First-principles data

1. LiBa₂In [#225]: the RPA on formation and cohesion (on PBEsol's orbitals) RPA cohesive energy 2.08 eV per atom
2. ordered Na₁.₇₅Li₀.₂₅O [#215]: HSE06 calculated direct gap Eg^dir 3.73 eV
3. Ba₅Nb₂O₉(O₂) [#12]: r²SCAN calculated band gap 3.1 eV
4. ScIr₃Al₂ [#164]: r²SCAN atomic volume 14 A^3/atom